Simulation summary

1. In8PoS7Se4 (P1), middle pair: PET-MAD-S 1.6 (machine-learned potential) binding energy E_b of the defect pair (negative for attraction) -0.003 eV
2. NbGa5Se9 (P1), close pair: PBEsol0 (remark: doubtful: it includes the strain energy of another functional's geometry) binding energy E_b of the defect pair (negative for attraction) -0.936 eV